Simulation summary

Ta-Nb-Mo compound TaNb2Mo3 in Pmma, No. 51
functional: PBEsol
ΔHf: -0.1 eV per atom

La-Pt-Cu-Ga compound LaPt4CuGa2 in R-3m, No. 166
functional: PBEsol
ΔHf: -0.7 eV per atom

TaTiRu6 in Pmm2
functional: HSE06
remark: doubtful: it includes the strain energy of another functional's geometry
ΔHf: -0.2 eV per atom

Sc6As4SeS in C2, No. 5
functional: vdW-DF-cx
remark: doubtful: it includes the strain energy of another functional's geometry
ΔHf: -1.7 eV per atom

Ti-Ru-Ga compound Ti5Ru4Ga in P4/mmm, No. 123
functional: LDA
remark: doubtful: it includes the strain energy of another functional's geometry
ΔHf: -0.7 eV per atom

calcium manganese iridium oxide (CaMnIrO4) in P2/m, No. 10
functional: rSCAN
remark: doubtful: it includes the strain energy of another functional's geometry
ΔHf: -1.9 eV per atom

Mg-Pd-Sn compound Mg5Pd6Sn in P2/m, No. 10
functional: r2SCAN
ΔHf: -0.7 eV per atom

SrAgAuSnS4 in C2, No. 5
functional: PET-OMat-S+D3(BJ) (machine-learned potential)
ΔHf: -0.8 eV per atom